First-principles data

Task: estimate the DFT (PBEsol) result for Al3GaP2Sb2 (Amm2) (-3% [001] uniaxial strain).
Answer: volume 24.1 Å³/atom